Calculated properties

Formula & Symmetry & Method & Result \\
\hline
tetragonal Zr4FeRu3 intermetallic & P4/mmm, no. 123 & r2SCAN meta-GGA & calculated band-gap energy 0.00 eV \\
tetragonal Cs2NbCl4F2 & I4/mmm, no. 139 & r²SCAN+rVV10 & AFM–PM transition temperature T_N 6.0 K; mean-field critical temperature 14 K; Weiss constant θ -15 K; bandwidth of spin-wave excitations 7.5 meV; maximum magnon velocity 5.9 km/s \\
orthorhombic La3Rh2Pd2Sn4 intermetallic & Immm, no. 71 & r2SCAN meta-GGA & imaginary part of the interband dielectric function at 3 eV 11; imaginary part of the interband dielectric function at 5 eV 7.3 \\
monoclinic sodium iron tin oxide Na3Fe2SnO6 & C2, no. 5 & r²SCAN+U & NN Fe–O separation 2.05 Å; NN Sn–O separation 2.08 Å; NN Na–O separation 2.34 Å \\
triclinic C7H11MnN5O7 & P-1, no. 2 & r²SCAN+rVV10 shifted to the HSE06 gap & lowest photon energy with direct absorption coefficient α_dir ≥ 1 μm⁻¹ 3.94 eV; calculated onset energy in excess of the band gap E_g 0.11 eV; lowest photon energy with direct absorption coefficient α_dir ≥ 10 μm⁻¹ 5.42 eV; direct contribution to the absorption coefficient at 589 nm 0.00 per μm; ideal solar conversion efficiency of a 0.5 micron thick PV cell without phonon-assisted absorption 0.1 % \\
orthorhombic calcium gallium antimonide CaGaSb & Pnma, no. 62 & r²SCAN+rVV10 & bulk modulus B 44 GPa \\
tetragonal BaLaMg2Ru intermetallic & P4/mmm, no. 123 & r2SCAN meta-GGA & bulk modulus B 39 GPa \\
rhombohedral LiAl2SbO6 & R3, no. 146 & r2SCAN meta-GGA & effective mass of electrons 0.48 mₑ \\
LiSi2B & P42/nmc & r2SCAN meta-GGA & valence-band hole effective mass within the ab plane 0.33 mₑ; c-axis hole effective mass 0.22 mₑ \\
tetragonal yttrium silver fluoride YAgF4 & I4_1md, no. 109 & r2SCAN meta-GGA & energy separation between the two highest valence bands 0.00 eV \\
monoclinic Ni2GeF8 & C2/m, no. 12 & r²SCAN+U & E_hull 74 meV/atom; theoretical density 4.64 g/cm³ \\
monoclinic C8H5NiS3Se2 & P2_1, no. 4 & r²SCAN+rVV10 shifted to the HSE06 gap & refractive index in the long-wavelength limit 2.37; electronic dielectric constant 5.63; RI at 589 nm 3.43; birefringence Δn at long wavelengths 0.956; 589 nm birefringence 2.932; lowest photon energy with direct absorption coefficient α_dir ≥ 1 μm⁻¹ 1.45 eV \\